DFT results

At the MACE-MPA-0 (machine-learned potential) level, the Te_{Se} defect in TiSnS₃Se (#156) (1 in every 4 substituted) (remark: doubtful: it includes the strain energy of another functional's geometry) shows a substitution energy of 0.4 eV.